{"formula": "Y2O3", "sg": "P2_1/m", "xc": "PBEsol", "structural energy difference relative to the Ia-3 form [meV per atom]": 72.90}
{"formula": "rh-In2O3", "xc": "SCAN", "remark": "doubtful: it includes the strain energy of another functional's geometry", "structural energy difference relative to the Ia-3 form [meV per atom]": 20.01}
{"formula": "La2O3", "sg": "P6/mmm", "xc": "MACE-MPA-0 (machine-learned potential)", "structural energy difference relative to the Ia-3 form [meV per atom]": 265.2}